DFT results

Within ωB97X-D3(BJ), gaseous Rh(hfac)⁺ (doublet, cation of: (hexafluoroacetylacetonato)rhodium) is found to have a zero-point energy of 1.868 eV.
Within ωB97X-D3(BJ), gaseous Ga(NHMe)⁺ (doublet, cation of: (methylamido)gallium) is found to have a zero-point energy of 1.389 eV, a lowest harmonic wavenumber of 121 cm-1 and a highest harmonic wavenumber of 3476 cm-1.
gaseous BCl2(OPh)⁻ (doublet, anion of: dichloro(phenoxy)borane) was studied in ωB97X-D3(BJ), where its zero-point energy equals 2.741 eV.
gaseous AsCl2(OtBu) (name: (tert-butoxy)dichloroarsine) was studied in ωB97X-D3(BJ), where its zero-point energy equals 3.537 eV.
Within ωB97X-D3(BJ), gaseous BiF2 (name: bismuth difluoride) is found to have a zero-point energy of 0.083 eV.
Within ωB97X-D3(BJ), gaseous GaMe(PH3) (name: methyl(phosphine)gallium) is found to have a zero-point energy of 1.635 eV.
Within ωB97X-D3(BJ), gaseous CClI (name: chloroiodomethylene) is found to have a zero-point energy of 0.101 eV.
gaseous Ca(OH)2 (name: dihydroxocalcium) was studied in ωB97X-D3(BJ), where its zero-point energy equals 0.682 eV, its lowest harmonic wavenumber equals 31 cm-1 and its highest harmonic wavenumber equals 4002 cm-1.